When LaCeCd$_{2}$As$_{2}$O$_{2}$ (P4mm, no. 99) is calculated with r2SCAN, the EFG V$_{zz}$ (O) is 0.39 ×10²¹ V/m², the (V$_{xx}$ − V$_{yy}$)/V$_{zz}$ at the O site is 0.25, the magnitude of C$_{Q}$(O) is 0.240 MHz and the maximum oxygen nuclear quadrupole resonance (NQR) frequency is 0.071 MHz.
We ran r2SCAN+rVV10 on AuInS$_{2}$ (P2$_{1}$, no. 4) and found that its EFG V$_{zz}$ (Au) is -45.0 ×10²¹ V/m², its (V$_{xx}$ − V$_{yy}$)/V$_{zz}$ at the Au site is 0.37, its magnitude of C$_{Q}$(Au) is 595 MHz and its maximum gold nuclear quadrupole resonance (NQR) frequency is 304 MHz.
We ran r2SCAN on TiPtGa2 (P4/mmm) and found that its EFG V$_{zz}$ (Pt) is 10.6 ×10²¹ V/m² and its (V$_{xx}$ − V$_{yy}$)/V$_{zz}$ at the Pt site is 0.00.
We ran r2SCAN on Fe$_{6}$NiIr (Cmmm, no. 65) and found that its EFG V$_{zz}$ (Ni) is 0.67 ×10²¹ V/m², its magnitude of C$_{Q}$(Ni) is 2.61 MHz, its maximum nickel nuclear quadrupole resonance (NQR) frequency is 1.31 MHz, its EFG V$_{zz}$ (Ir) is 11.8 ×10²¹ V/m² and its (V$_{xx}$ − V$_{yy}$)/V$_{zz}$ at the Ir site is 0.28.
We ran r2SCAN+rVV10 on Ba$_{2}$HgS$_{5}$ (Pnma, no. 62) and found that its EFG V$_{zz}$ (Hg) is -69.5 ×10²¹ V/m² and its (V$_{xx}$ − V$_{yy}$)/V$_{zz}$ at the Hg site is 0.06.
When Y$_{2}$ScMg (Cmmm, no. 65) is calculated with r2SCAN, the EFG V$_{zz}$ (Y) is -1.58 ×10²¹ V/m², the (V$_{xx}$ − V$_{yy}$)/V$_{zz}$ at the Y site is 0.74, the EFG V$_{zz}$ (Sc) is -2.49 ×10²¹ V/m², the (V$_{xx}$ − V$_{yy}$)/V$_{zz}$ at the Sc site is 0.60, the magnitude of C$_{Q}$(Sc) is 13.2 MHz and the maximum scandium nuclear quadrupole resonance (NQR) frequency is 2.73 MHz.
We ran r2SCAN on MgIrGa (P$\bar{6}$m2, no. 187) and found that its EFG V$_{zz}$ (Ir) is -9.83 ×10²¹ V/m² and its (V$_{xx}$ − V$_{yy}$)/V$_{zz}$ at the Ir site is 0.00.
We ran r2SCAN on La3AuIn3Ge2 (P-62m) and found that its EFG V$_{zz}$ (Au) is -4.99 ×10²¹ V/m² and its (V$_{xx}$ − V$_{yy}$)/V$_{zz}$ at the Au site is 0.00.